We ran r2SCAN on TiW7 (space group P4/mmm, tetragonal) and found that its average DOS within approximately ±0.4 eV of the Fermi level is 0.409 states/eV per atom.
We ran r2SCAN on a (11-20)-oriented surface of Rh3Cu (space group R-3m, rhombohedral) (4.0 Å film) and found that its average DOS within approximately ±0.2 eV of the Fermi level is 1.679 states/eV per atom.
We ran SCAN on a W dopant on a Mo site (next to 2 Mo, 6 Si and 4 Ta) in TiMo2TaSi4 (space group Pmm2, orthorhombic) (1 in 8) (remark: doubtful: it includes the strain energy of another functional's geometry) and found that its substitutional energy is 0.5 eV.
When La3Ag2NiGaSn2 (space group Amm2, orthorhombic) is calculated with SevenNet-l3i5 (machine-learned potential), the S-wave velocity of the polycrystalline material is 1.447 km/s and the Debye temperature (elastic) is 166.5 K.